DFT results

1. InCdBiBr₂Cl₄ [C2]: rev-vdW-DF2 (remark: doubtful: it includes the strain energy of another functional's geometry) energy of mixing from InCdBiCl6 and InCdBiBr6 in the P312 structure -0.109 meV/atom